First-principles data

1. In-Zn-O in the amorphous phase (In:Zn at. ratio 1:5), O atom (of a hydroxyl; neighbours Zn at 2.01 Å (which has 4 O), Zn at 2.08 Å (5 O), In at 2.25 Å (5 O); H at 0.991 Å; 0.99 Å from the defect) at interstitial H (charge +1; as a hydroxyl; nearest metals Zn at 2.4 Å, In at 2.8 Å, Zn at 2.8 Å, Zn at 2.8 Å and In at 2.9 Å), broadening width 1 eV, energies corrected to reproduce the experimental peak in ZnO: r2SCAN with half a core hole (remark: not checked against measurements; a learned potential made the glass; includes a lasting rearrangement of the glass) O K-edge XANES peak height (absolute cross section, peak 1 of 2) 0.87 Mb, X-ray absorption cross-section σ at the 2nd of 2 O K-edge peaks 1.28 Mb
2. Ga-Zn-O in the amorphous phase (Ga:Zn at. ratio 5:1), O atom (neighbours Ga at 1.80 Å (which has 4 O), Ga at 1.83 Å (5 O), Zn at 2.07 Å (4 O)), quenched structure 4, no defects, broadening of 1 eV, energy axis shifted so the ZnO peak matches experiment: r2SCAN with a full core hole (remark: not checked against measurements; a learned potential made the glass) O K-edge XANES peak height (absolute cross section, peak 1 of 3) 1.02 Mb, X-ray absorption cross-section σ at the 2nd of 3 O K-edge peaks 0.82 Mb, σ_abs at the 3rd of 3 O K-edge peaks 0.43 Mb
3. amorphous InGaZnO_x (In/Ga/Zn molar ratio 1/3/2), O atom (neighbours In at 2.05 Å (which has 5 O), In at 2.08 Å (5 O), Zn at 2.22 Å (5 O)), quenched structure 7, no defects, broadening of 1 eV, energy axis shifted so the ZnO peak matches experiment: r2SCAN with half a core hole (remark: not checked against measurements; a learned potential made the glass) O K-edge XANES peak height (absolute cross section, peak 1 of 2) 0.83 Mb, X-ray absorption cross-section σ at the 2nd of 2 O K-edge peaks 0.92 Mb
4. reduced-density amorphous InGaZnO4 (ρ = 4.75 g cm⁻³), mean spectrum of 8 random O atoms, quenched structure 7, no defects, broadening of 1 eV, energy axis shifted so the ZnO peak matches experiment: r2SCAN with half a core hole (remark: not checked against measurements; a learned potential made the glass) peak photoabsorption cross section in the single-peaked O K-edge spectrum 1.00 Mb
5. amorphous In2O3, O atom (neighbours In at 2.11 Å (which has 6 O), In at 2.14 Å (5 O), In at 2.15 Å (6 O), In at 2.25 Å (6 O)), defect-free, quenched sample 6, 1 eV broadening, energy scale calibrated to ZnO's measured peak: LAK with a full core hole on r2SCAN geometries (remark: not checked against measurements; a learned potential made the glass) O K-edge XANES peak height (absolute cross section, peak 1 of 2) 1.29 Mb, X-ray absorption cross-section σ at the 2nd of 2 O K-edge peaks 0.65 Mb
6. Ga-Zn-O in the amorphous phase (Ga:Zn at. ratio 1:5), O atom (neighbours Zn at 1.94 Å (which has 4 O), Zn at 1.96 Å (4 O), Zn at 1.97 Å (4 O), Zn at 1.99 Å (4 O)), quenched structure 7, no defects, broadening of 1 eV, energy axis shifted so the ZnO peak matches experiment: r2SCAN with a full core hole (remark: not checked against measurements; a learned potential made the glass) O K-edge XANES peak height (absolute cross section, peak 1 of 2) 1.30 Mb, X-ray absorption cross-section σ at the 2nd of 2 O K-edge peaks 0.53 Mb
7. amorphous InGaZnO_x (In/Ga/Zn molar ratio 2/1/2), O atom (neighbours Zn at 1.93 Å (which has 4 O), In at 2.04 Å (5 O), In at 2.20 Å (6 O)), quenched structure 6, no defects, broadening of 1 eV, energy axis shifted so the ZnO peak matches experiment: LAK with a full core hole on r2SCAN geometries (remark: not checked against measurements; a learned potential made the glass) O K-edge XANES peak height (absolute cross section, peak 1 of 5) 0.85 Mb, X-ray absorption cross-section σ at the 2nd of 5 O K-edge peaks 0.84 Mb, σ_abs at the 3rd of 5 O K-edge peaks 0.50 Mb, O K-edge XAS peak cross-section (peak 4 of 5) 0.39 Mb, O K-edge XAS peak cross-section (peak 5 of 5) 0.44 Mb
8. amorphous In-Ga-Zn oxide (In:Ga:Zn = 3:2:1), O atom (neighbours Ga at 1.88 Å (which has 4 O), Ga at 1.93 Å (4 O), In at 2.13 Å (6 O); 1.45 Å from the defect) at an O vacancy (charge +2; the missing O was bonded to 1 In and 2 Ga; nearest metals Ga at 1.7 Å, In at 2.3 Å, Ga at 2.9 Å, Ga at 3.0 Å and In at 3.5 Å), 1 eV broadening, energy scale calibrated to ZnO's measured peak: r2SCAN with a full core hole (remark: not checked against measurements; a learned potential made the glass) O K-edge XANES peak height (absolute cross section, peak 1 of 2) 1.34 Mb, X-ray absorption cross-section σ at the 2nd of 2 O K-edge peaks 0.86 Mb
9. amorphous InGaZnO_x (In/Ga/Zn molar ratio 10/1/1), O atom (neighbours Zn at 1.94 Å (which has 5 O), In at 2.17 Å (6 O), In at 2.18 Å (6 O), In at 2.38 Å (6 O)), quenched structure 5, no defects, broadening of 1 eV, energy axis shifted so the ZnO peak matches experiment: r2SCAN with a full core hole (remark: not checked against measurements; a learned potential made the glass) O K-edge XANES peak height (absolute cross section, peak 1 of 3) 0.92 Mb, X-ray absorption cross-section σ at the 2nd of 3 O K-edge peaks 1.03 Mb, σ_abs at the 3rd of 3 O K-edge peaks 0.74 Mb
10. Ga-Zn-O in the amorphous phase (Ga:Zn at. ratio 1:1), O atom (neighbours Ga at 1.81 Å (which has 4 O), Zn at 1.85 Å (4 O), Zn at 1.91 Å (4 O)), quenched structure 8, no defects, broadening of 1 eV, energy axis shifted so the ZnO peak matches experiment: r2SCAN with half a core hole (remark: not checked against measurements; a learned potential made the glass) O K-edge XANES peak height (absolute cross section, peak 1 of 3) 1.14 Mb, X-ray absorption cross-section σ at the 2nd of 3 O K-edge peaks 0.77 Mb, σ_abs at the 3rd of 3 O K-edge peaks 0.62 Mb
11. amorphous InGaZnO_x (In/Ga/Zn molar ratio 1/4/1), O atom (neighbours Ga at 1.82 Å (which has 4 O), Ga at 1.85 Å (4 O), Ga at 1.97 Å (6 O)), quenched structure 8, no defects, broadening of 1 eV, energy axis shifted so the ZnO peak matches experiment: r2SCAN with a full core hole (remark: not checked against measurements; a learned potential made the glass) O K-edge XANES peak height (absolute cross section, peak 1 of 3) 1.26 Mb, X-ray absorption cross-section σ at the 2nd of 3 O K-edge peaks 0.97 Mb, σ_abs at the 3rd of 3 O K-edge peaks 0.83 Mb
12. amorphous InGaZnO_x (In/Ga/Zn molar ratio 5/1/3), O atom (neighbours Zn at 1.98 Å (which has 4 O), In at 2.10 Å (5 O), In at 2.26 Å (5 O), In at 2.28 Å (5 O)), quenched structure 5, no defects, broadening of 1 eV, energy axis shifted so the ZnO peak matches experiment: LAK with a full core hole on r2SCAN geometries (remark: not checked against measurements; a learned potential made the glass) O K-edge XANES peak height (absolute cross section, peak 1 of 2) 1.13 Mb, X-ray absorption cross-section σ at the 2nd of 2 O K-edge peaks 0.66 Mb
13. amorphous InGaZnO_x (In/Ga/Zn molar ratio 2/1/1), O atom (neighbours Ga at 1.90 Å (which has 4 O), In at 2.12 Å (5 O), In at 2.29 Å (6 O), In at 2.32 Å (5 O)), quenched structure 5, no defects, broadening of 1 eV, energy axis shifted so the ZnO peak matches experiment: r2SCAN with half a core hole (remark: not checked against measurements; a learned potential made the glass) O K-edge XANES peak height (absolute cross section, peak 1 of 2) 1.14 Mb, X-ray absorption cross-section σ at the 2nd of 2 O K-edge peaks 0.98 Mb
14. amorphous Ga2O3, O atom (neighbours Ga at 1.85 Å (which has 4 O), Ga at 1.92 Å (5 O), Ga at 1.95 Å (5 O)), defect-free, quenched sample 8, 1 eV broadening, energy scale calibrated to ZnO's measured peak: r2SCAN with a full core hole (remark: not checked against measurements; a learned potential made the glass) O K-edge XANES peak height (absolute cross section, peak 1 of 3) 1.18 Mb, X-ray absorption cross-section σ at the 2nd of 3 O K-edge peaks 0.68 Mb, σ_abs at the 3rd of 3 O K-edge peaks 0.63 Mb
15. In-Zn-O in the amorphous phase (In:Zn at. ratio 1:2), mean spectrum of 8 random O atoms, quenched structure 5, no defects, broadening of 1 eV, energy axis shifted so the ZnO peak matches experiment: LAK with a full core hole on r2SCAN geometries (remark: not checked against measurements; a learned potential made the glass) O K-edge XANES peak height (absolute cross section, peak 1 of 2) 0.86 Mb, X-ray absorption cross-section σ at the 2nd of 2 O K-edge peaks 0.73 Mb
16. In-Ga-O in the amorphous phase (In:Ga at. ratio 1:5), O atom (neighbours Ga at 1.84 Å (which has 4 O), Ga at 1.90 Å (5 O), In at 2.13 Å (5 O)), quenched structure 5, no defects, broadening of 1 eV, energy axis shifted so the ZnO peak matches experiment: r2SCAN with a full core hole (remark: not checked against measurements; a learned potential made the glass) O K-edge XANES peak height (absolute cross section, peak 1 of 2) 1.16 Mb, X-ray absorption cross-section σ at the 2nd of 2 O K-edge peaks 1.06 Mb
17. amorphous In-Zn oxide (In:Zn = 2:1), O atom (neighbours Zn at 1.98 Å (which has 5 O), In at 2.06 Å (5 O), In at 2.24 Å (6 O)), defect-free, quenched sample 3, 1 eV broadening, energy scale calibrated to ZnO's measured peak: r2SCAN with a full core hole (remark: not checked against measurements; a learned potential made the glass) O K-edge XANES peak height (absolute cross section, peak 1 of 2) 0.83 Mb, X-ray absorption cross-section σ at the 2nd of 2 O K-edge peaks 0.66 Mb
18. amorphous InGaZnO_x (In/Ga/Zn molar ratio 1/1/4), O atom (neighbours Zn at 1.97 Å (which has 4 O), Zn at 1.98 Å (5 O), In at 2.10 Å (6 O), In at 2.27 Å (5 O)), quenched structure 6, no defects, broadening of 1 eV, energy axis shifted so the ZnO peak matches experiment: r2SCAN with a full core hole (remark: not checked against measurements; a learned potential made the glass) O K-edge XANES peak height (absolute cross section, peak 1 of 2) 0.68 Mb, X-ray absorption cross-section σ at the 2nd of 2 O K-edge peaks 1.12 Mb
19. In-Ga-O in the amorphous phase (In:Ga at. ratio 3:1), O atom (of a hydroxyl; neighbours Ga at 1.97 Å (which has 5 O), In at 2.13 Å (4 O), In at 2.60 Å (6 O); H at 0.988 Å; 0.99 Å from the defect) at interstitial H (charge +1; as a hydroxyl; nearest metals Ga at 2.5 Å, In at 2.6 Å, In at 2.9 Å, In at 3.0 Å and In at 3.1 Å), broadening width 1 eV, energies corrected to reproduce the experimental peak in ZnO: LAK with a full core hole on r2SCAN geometries (remark: not checked against measurements; a learned potential made the glass) O K-edge XANES peak height (absolute cross section, peak 1 of 3) 0.90 Mb, X-ray absorption cross-section σ at the 2nd of 3 O K-edge peaks 1.29 Mb, σ_abs at the 3rd of 3 O K-edge peaks 0.79 Mb
20. amorphous In-Ga oxide (In:Ga = 2:1), O atom (neighbours Ga at 1.93 Å (which has 4 O), In at 2.11 Å (5 O), In at 2.28 Å (6 O), In at 2.44 Å (6 O)), defect-free, quenched sample 6, 1 eV broadening, energy scale calibrated to ZnO's measured peak: LAK with a full core hole on r2SCAN geometries (remark: not checked against measurements; a learned potential made the glass) O K-edge XANES peak height (absolute cross section, peak 1 of 2) 1.45 Mb, X-ray absorption cross-section σ at the 2nd of 2 O K-edge peaks 0.59 Mb
21. amorphous In-Ga-Zn oxide (In:Ga:Zn = 3:1:1), O atom (neighbours In at 2.04 Å (which has 4 O), In at 2.12 Å (5 O), In at 2.15 Å (5 O); 2.58 Å from the defect) at an O vacancy (charge +2; the missing O was bonded to 3 In; nearest metals In at 2.4 Å, In at 2.5 Å, In at 3.0 Å, Zn at 3.1 Å and In at 3.2 Å), 1 eV broadening, energy scale calibrated to ZnO's measured peak: r2SCAN with half a core hole (remark: not checked against measurements; a learned potential made the glass) O K-edge XANES peak height (absolute cross section, peak 1 of 2) 1.18 Mb, X-ray absorption cross-section σ at the 2nd of 2 O K-edge peaks 0.90 Mb
22. amorphous In-Ga-Zn oxide (In:Ga:Zn = 1:3:6), O atom (neighbours Zn at 1.92 Å (which has 4 O), Zn at 2.03 Å (5 O), Zn at 2.08 Å (4 O), In at 2.24 Å (6 O)), defect-free, quenched sample 5, 1 eV broadening, energy scale calibrated to ZnO's measured peak: r2SCAN with half a core hole (remark: not checked against measurements; a learned potential made the glass) O K-edge XANES peak height (absolute cross section, peak 1 of 2) 0.96 Mb, X-ray absorption cross-section σ at the 2nd of 2 O K-edge peaks 1.25 Mb
23. amorphous InGaZnO_x (In/Ga/Zn molar ratio 3/1/2), O atom (neighbours Zn at 1.95 Å (which has 4 O), Zn at 2.07 Å (4 O), In at 2.18 Å (5 O), In at 2.22 Å (5 O)), quenched structure 6, no defects, broadening of 1 eV, energy axis shifted so the ZnO peak matches experiment: r2SCAN with half a core hole (remark: not checked against measurements; a learned potential made the glass) O K-edge XANES peak height (absolute cross section, peak 1 of 4) 0.80 Mb, X-ray absorption cross-section σ at the 2nd of 4 O K-edge peaks 1.02 Mb, σ_abs at the 3rd of 4 O K-edge peaks 0.98 Mb, O K-edge XAS peak cross-section (peak 4 of 4) 0.48 Mb
24. amorphous InGaZnO_x (In/Ga/Zn molar ratio 1/1/2), O atom (neighbours Ga at 1.87 Å (which has 4 O), Ga at 1.87 Å (4 O), Zn at 1.92 Å (4 O)), defect-free, quenched sample 7, rearranged to a lower-energy structure, broadened by 1 eV, energy axis aligned to the experimental ZnO peak: LAK with a full core hole on r2SCAN geometries (remark: not checked against measurements; a learned potential made the glass) O K-edge XANES peak height (absolute cross section, peak 1 of 2) 1.17 Mb, X-ray absorption cross-section σ at the 2nd of 2 O K-edge peaks 0.69 Mb
25. Ga-Zn-O in the amorphous phase (Ga:Zn at. ratio 1:2), O atom (neighbours Ga at 1.87 Å (which has 4 O), Ga at 1.91 Å (4 O), Ga at 2.01 Å (5 O), Zn at 2.37 Å (4 O); 2.94 Å from the defect) at an O vacancy (charge 0; the missing O was bonded to 1 Ga and 2 Zn; nearest metals Ga at 1.5 Å, Zn at 1.5 Å, Zn at 1.9 Å, Ga at 3.0 Å and Zn at 3.3 Å), broadening width 1 eV, energies corrected to reproduce the experimental peak in ZnO: r2SCAN with a full core hole (remark: not checked against measurements; a learned potential made the glass) O K-edge XANES peak height (absolute cross section, peak 1 of 3) 1.43 Mb, X-ray absorption cross-section σ at the 2nd of 3 O K-edge peaks 0.84 Mb, σ_abs at the 3rd of 3 O K-edge peaks 0.53 Mb
26. In-Ga-O in the amorphous phase (In:Ga at. ratio 1:1), O atom (neighbours Ga at 1.83 Å (which has 4 O), In at 2.03 Å (5 O), In at 2.24 Å (6 O)), quenched structure 5, no defects, broadening of 1 eV, energy axis shifted so the ZnO peak matches experiment: LAK with a full core hole on r2SCAN geometries (remark: not checked against measurements; a learned potential made the glass) O K-edge XANES peak height (absolute cross section, peak 1 of 2) 1.15 Mb, X-ray absorption cross-section σ at the 2nd of 2 O K-edge peaks 0.44 Mb
27. amorphous InGaZnO_x (In/Ga/Zn molar ratio 1/2/1), O atom (neighbours Ga at 1.84 Å (which has 4 O), Zn at 2.00 Å (4 O), In at 2.07 Å (6 O)), quenched structure 6, no defects, broadening of 1 eV, energy axis shifted so the ZnO peak matches experiment: r2SCAN with half a core hole (remark: not checked against measurements; a learned potential made the glass) O K-edge XANES peak height (absolute cross section, peak 1 of 5) 1.04 Mb, X-ray absorption cross-section σ at the 2nd of 5 O K-edge peaks 0.96 Mb, σ_abs at the 3rd of 5 O K-edge peaks 0.74 Mb, O K-edge XAS peak cross-section (peak 4 of 5) 0.78 Mb, O K-edge XAS peak cross-section (peak 5 of 5) 0.45 Mb
28. Ga-Zn-O in the amorphous phase (Ga:Zn at. ratio 2:1), O atom (neighbours Ga at 1.87 Å (which has 4 O), Ga at 1.88 Å (5 O), Zn at 1.96 Å (3 O)), quenched structure 4, no defects, broadening of 1 eV, energy axis shifted so the ZnO peak matches experiment: LAK with a full core hole on r2SCAN geometries (remark: not checked against measurements; a learned potential made the glass) O K-edge XANES peak height (absolute cross section, peak 1 of 3) 1.19 Mb, X-ray absorption cross-section σ at the 2nd of 3 O K-edge peaks 0.95 Mb, σ_abs at the 3rd of 3 O K-edge peaks 0.34 Mb
29. amorphous InGaZnO_x (In/Ga/Zn molar ratio 4/2/3), O atom (neighbours Ga at 1.87 Å (which has 5 O), Zn at 1.97 Å (4 O), In at 2.11 Å (6 O); 3.07 Å from the defect) at an O vacancy (charge 0; the missing O was bonded to 1 In, 1 Ga and 1 Zn; nearest metals In at 1.4 Å, Zn at 1.9 Å, Zn at 2.7 Å, Ga at 3.1 Å and In at 3.4 Å), broadening width 1 eV, energies corrected to reproduce the experimental peak in ZnO: r2SCAN with a full core hole (remark: not checked against measurements; a learned potential made the glass) O K-edge XANES peak height (absolute cross section, peak 1 of 3) 1.21 Mb, X-ray absorption cross-section σ at the 2nd of 3 O K-edge peaks 0.80 Mb, σ_abs at the 3rd of 3 O K-edge peaks 0.75 Mb
30. amorphous InGaZnO_x (In/Ga/Zn molar ratio 5/1/6), O atom (neighbours Zn at 1.96 Å (which has 4 O), Zn at 2.00 Å (4 O), In at 2.14 Å (5 O), In at 2.35 Å (6 O)), quenched structure 5, no defects, broadening of 1 eV, energy axis shifted so the ZnO peak matches experiment: LAK with a full core hole on r2SCAN geometries (remark: not checked against measurements; a learned potential made the glass) O K-edge XANES peak height (absolute cross section, peak 1 of 2) 0.96 Mb, X-ray absorption cross-section σ at the 2nd of 2 O K-edge peaks 0.93 Mb
31. amorphous InGaZnO_x (In/Ga/Zn molar ratio 2/2/1), O atom (of a hydroxyl; neighbours Zn at 2.02 Å (which has 4 O), Ga at 2.03 Å (5 O), In at 2.30 Å (6 O); H at 0.971 Å; 0.97 Å from the defect) at interstitial H (charge +1; as a hydroxyl; nearest metals Ga at 2.4 Å, In at 2.5 Å, Ga at 2.5 Å, Zn at 2.6 Å and Ga at 2.9 Å), broadening width 1 eV, energies corrected to reproduce the experimental peak in ZnO: LAK with a full core hole on r2SCAN geometries (remark: not checked against measurements; a learned potential made the glass) O K-edge XANES peak height (absolute cross section, peak 1 of 4) 1.70 Mb, X-ray absorption cross-section σ at the 2nd of 4 O K-edge peaks 0.66 Mb, σ_abs at the 3rd of 4 O K-edge peaks 0.44 Mb, O K-edge XAS peak cross-section (peak 4 of 4) 0.44 Mb